DFT results

transition-state theory on rev-vdW-DF2//r2SCAN+rVV10 (no better than guessing on published processes) predicts that the initial uptake of RuO4 after the inhibitor C6H6 (100 Pa; a layer with a one-molecule gap in each cell wherever it stays) on bare ruthenium(0001) versus amorphous SiO2, OH coverage 4.1 nm⁻² (precursor at 10 Pa) (remark: this method missed its lab check on sticking probabilities; first steps on ideal surfaces, not a film's selectivity; one patch of a glass that a learned potential made; the limits are for a further step that takes 1 s or no time; the slab has a lower form; this approach missed its lab check on selectivity; uptake on Ru(0001) may be too high) has a lower bound on the orders of magnitude by which uptake is faster on Ru(0001) than on SiO2 at 150 °C of 12.2 and an upper limit of the log10 uptake-rate ratio Ru(0001)/SiO2 at 150 °C of 24.7.